Simulation summary

r2SCAN with HSE06 band edges predicts that Si at the O position (Si_O) in β-Ga2O3 in C2/m, monoclinic (4i lattice site, nearest-neighbour shell of 3 Ga atoms, mean separation 1.87 Å) (remark: a lower state may be missing; a further charge may be stable) has a highest thermodynamically stable charge state of 4 e and a minimum stable charge state of 0.00 e.
r2SCAN on HSE06 geometries predicts that C at the Si position paired with P at the Si position (C_Si–P_Si) in beta-Si3N4 (charge 0, spin 1/2, about C1 symmetry, nucleus: Si with 4 N at 1.75 to 1.78 Å, 2.99 Å from the atom with the most spin) (remark: the isotropic part lacks core polarization) has an isotropic ²⁹Si hyperfine parameter A_iso of -70.3 MHz and a ²⁹Si dipolar hyperfine coupling T (A∥ = a_iso + 2T) of -4.02 MHz.
HSE06 (partly with r2SCAN force constants) + T-matrix and Boltzmann transport predicts that substitutional Se (Se_Ge) in Ge (q = +1, 1 unpaired spin, defect density 1e20 cm⁻³, without phonon-carrier scattering) (remark: the same calculation in r2SCAN missed its lab check on dopants that give free carriers; leaves out scattering by the defect's spin or reorientation; from a small supercell, whose images affect the defect strongly) has a lattice thermal conductivity at 300 K with defect scattering from the mass difference only of 66.3 W/m-K and a lattice thermal conductivity κ_L at 300 K including only the force-constant perturbation of the defect of 40.0 W/m-K.
scalar-relativistic PBE0 gives a neutral V atom interacting with a second neutral V atom in vacuum (lowest-energy state found, zero impact parameter, as a function of c.m. collision energy) (remark: not checked against measurements) a closest-approach distance at 1 eV of 1.465 angstrom, a closest-approach distance at 3 eV of 1.385 angstrom, a closest-approach distance at 10 eV of 1.255 angstrom, a closest-approach distance at 30 eV of 1.091 angstrom, a closest-approach distance at 100 eV of 0.878 angstrom and a closest-approach distance at 300 eV of 0.689 angstrom.